Computed values

Within revPBE, In5GaPSb4As (Cm) (remark: doubtful: it includes the strain energy of another functional's geometry) is found to have a mixing energy relative to In₅GaPSb₅ and In₅GaPAs₅ in the Cm structure of 5.767 meV per atom.